{"compound": "lead interstitial in amorphous Al2O3", "system": "charge +2 e, most stable site in each amorphous cell, cell-averaged", "method": "r2SCAN meta-GGA", "remark": "this method missed its lab check; a learned potential made the glass", "distance from Pb to its nearest atom [Å]": 2.25}
{"compound": "lead interstitial in amorphous SiO2", "system": "charge 0 e, most stable site in each amorphous cell, cell-averaged", "method": "r2SCAN meta-GGA", "remark": "this method missed its lab check; a learned potential made the glass", "distance from Pb to its nearest atom [Å]": 2.51}